Computed values

Ni(acac) adsorbed on Si-terminated NiSi2(111), acac: acetylacetonate
functional: optB88-vdW//rev-vdW-DF2
remark: the same calculation in rev-vdW-DF2 missed its lab check
formation energy (against Ni(s), CH4(g), H2O(g) and H2(g)): 3.39 eV